PET-OMat-S (machine-learned potential) gives tetragonal ScPd14Zn (P4/mmm) a formation energy from the elements of -0.30 eV per atom.
vdW-DF-C09 gives Co substituting for Ni (site 1 of 3) in monoclinic Pt5Ni3Si8 (Pm) (1 in every 6 substituted) (remark: doubtful: it includes the strain energy of another functional's geometry) a substitution energy of -0.24 eV.
r²SCAN+D3(BJ) gives the (11-20) surface of CdHg3ZnTe5 (R3m) (6.8 Å film) an electron affinity (EA) of 3.92 eV.
r²SCAN+D3(BJ) gives a neutral Al vacancy (5-fold site) in tetragonal La2Zn4Al3Si (P-4m2) (40-atom supercell, elemental reference states) (remark: doubtful) a formation energy of 1.49 eV.
DFT-PBEsol predicts that Fe substituting for Zr (12-fold site) in tetragonal Zr5Te4 (I4/m) (1 in every 15 substituted) has a substitution energy of 1.43 eV.
optB88-vdW predicts that the cubic YAuAgAl(110) surface (F-43m) (thickness t = 4.8 Å) (remark: doubtful: it includes the strain energy of another functional's geometry) has a surface energy of 1.30 J/m2.
PET-OMAD-S (machine-learned potential) predicts that cubic LiScIrSb (F-43m) has a Hill shear modulus of 56.85 GPa, a VRH Young's modulus of 147.7 GPa, a C11 of 161.7 GPa, a C12 of 103.2 GPa, a C44 of 88.54 GPa and a Poisson's ratio νH in the Hill approximation of 0.299.
DFT-PBEsol predicts that triclinic Li2Si3GeAs6 (P1) has a bulk elastic modulus of 52 GPa.
DFT-r2SCAN predicts that Cl substituting for C in Ta2GaC MAX phase (P63/mmc) (1 in 8) has an a of 3.094 angstrom, a cell length c of 13.97 angstrom, a ⟨dNN⟩ (dopant site, 6-fold coordination) of 2.439 angstrom and a volume change per atom of 2.208 %.
DFT-PBEsol gives the tetragonal RuRh3(100) surface (I4/mmm) (thickness t = 7.5 Å) a surface energy of 3.03 J/m2.
DFT-r2SCAN gives the orthorhombic KNa4I5(100) surface (Immm) (thickness t = 4.6 Å) a computed Eg of 4.21 eV.
WC gives the (100) surface of LaAuGaAl2 (Imm2) (8.6 Å film) (remark: doubtful: it includes the strain energy of another functional's geometry) a surface energy of 1.35 J/m2.
r²SCAN+D3(BJ)-ATM gives a neutral Pd vacancy (site 3 of 5) in WPd12Sn3 (P4/mmm) (32-atom cell, from the pure elements) a formation energy of 1.40 eV.
DFT-HSE06 gives monoclinic GdSbO4 (P2/c) a computed Eg of 4.27 eV.
DFT (LDA) predicts that the rutile IrO2(101) surface (thickness t = 5.2 Å) has a density of electronic states g(E) within roughly 0.2 eV on either side of the Fermi level of 0.727 states/eV per atom.
DFT-r2SCAN predicts that Zn substituting for Sn in cubic Nb3Sn (1 in every 8 substituted) has an a of 5.284 angstrom, a ⟨dNN⟩ (dopant site, 12-fold coordination) of 2.894 angstrom and a volume change per atom of -1.018 %.
HSE12 gives orthorhombic SrCaGa2 (Amm2) a density of electronic states g(E) within roughly 0.2 eV on either side of the Fermi level of 0.347 states/eV per atom and a Fermi velocity averaged over the Fermi surface of 6.861 10⁵ m/s.
r²SCAN+D3(BJ)-ATM predicts that Ti2N (P-3m1) has a density of electronic states g(E) within roughly 0.4 eV on either side of the Fermi level of 0.746 states/eV per atom.
HSEsol predicts that neutral Ca on the Sn site in cubic Ca3Ni4Sn4 (I-43m) (33-atom host supercell) has a density of electronic states g(E) within roughly 0.4 eV on either side of the Fermi level of 0.461 states/eV per atom.
r²SCAN+D3(BJ) gives Nb substituting for Zr in monoclinic ZrTiSe4 (P2/m) (1 in every 4 substituted) an a of 6.098 angstrom, a cell length b of 3.629 angstrom, a cell length c of 6.285 angstrom, a ⟨dNN⟩ (dopant site, 6-fold coordination) of 2.593 angstrom and a volume change per atom of -2.095 %.
mBEEF predicts that monoclinic PtPd3Se8 (C2/m) has a density of electronic states g(E) within roughly 0.4 eV on either side of the Fermi level of 0.323 states/eV per atom.
DFT-HSE06 gives monoclinic SnSi7Ge8 (C2) a computed max. energy gap near EF of 0.983 eV and a computed E_LUMO − E_HOMO of 0.983 eV.
DFT-PBEsol predicts that Ta substituting for Cu in chalcopyrite CuInS2 (I-42d) (1 in 8) has a substitution energy of 2.51 eV.
DFT (LDA) predicts that a neutral Se vacancy (site 2 of 4) in triclinic MgZn7S4Se4 (P1) (32-atom supercell, elemental reference states) (remark: doubtful: it includes the strain energy of another functional's geometry) has a formation energy of 3.64 eV.